Simulation summary

We ran DFT (PBEsol) on LN-type SnZnO$_3$ (+0.75% uniaxial strain parallel to [0001]) and found that its mean atomic volume is 11.3 Å^3/atom.
We ran HSE06+D3(BJ) on Sn$_3$S$_2$Se$_4$ (space group P3m1) (+1% uniaxial strain parallel to [0001]) and found that its lowest Γ-point phonon frequency excluding acoustic modes (imaginary reported as negative) is 23.44 cm-1.
When MoMn5 (space group C2/m) is calculated with PET-OMat-S (machine-learned potential) (remark: without LO-TO splitting), the highest phonon wavenumber at q = 0 (without LO–TO splitting) is 276 cm-1.
We ran DFT (PBEsol) on TlKH$_2$Cl$_4$ (space group I422) and found that its lowest Γ-point phonon frequency excluding acoustic modes (imaginary reported as negative) is 39.87 cm-1, its average ε$_∞$ is 3.265, its long-wavelength refractive index n$_∞$ averaged over polarisation directions is 1.807 and its signed birefringence (n$_ε$ − n$_ω$) is -0.112.